Computed values

## monoclinic K$_2$Zn$_2$O$_3$ (No. 12)
r2SCAN results
convex hull distance ΔE$_{hull}$: 6 meV/atom
cohesive energy: 3.42 eV atom⁻¹
crystal density: 4.05 g/cm^3

## orthorhombic CoRh$_3$Pt (No. 63)
r2SCAN results
magnetization M: 0.00 Bohr magnetons per atom

## monoclinic AgCuS$_4$ (No. 13)
r2SCAN results
number of 4d electrons per silver atom in filled states: 9.8
occupied Ag 4d band center relative to the Fermi level: -3.79 eV
number of 3d electrons per copper atom in filled states: 9.5
occupied Cu 3d band center relative to the Fermi level: -3.55 eV
number of 3p electrons per sulfur atom in filled states: 4.4
occupied S 3p band center relative to the Fermi level: -3.99 eV

## orthorhombic Ni$_8$Ge$_2$As (No. 71)
r2SCAN results
imaginary part of the interband dielectric function at 3 eV: 9.5
imaginary part of the interband dielectric function at 5 eV: 7.8

## orthorhombic Sr$_3$In$_2$As$_4$ (No. 58)
r2SCAN+rVV10 shifted to the HSE06 gap results
refractive index along the a axis at 589 nm: 3.32
real part of the refractive index for E ∥ b at 589 nm: 3.62
n$_c$(589 nm): 3.79

## LaAu2Sn2 (P21/m)
r2SCAN results
optical reflectivity R at 450 nm: 55 %
optical reflectivity R at 550 nm: 57 %
optical reflectivity R at 633 nm: 55 %
optical reflectivity R at 650 nm: 55 %

## monoclinic lanthanum disilicide (LaSi$_2$) (No. 12)
r2SCAN results
real permittivity ε′ at 633 nm: 3.3
ε″(633 nm): 15

## tetragonal VPd$_6$Sn (No. 123)
r2SCAN results
mean atoms-in-molecules (AIM) charge on V: 1.29 e
mean atoms-in-molecules (AIM) charge on Pd: -0.36 e
mean atoms-in-molecules (AIM) charge on Sn: 0.86 e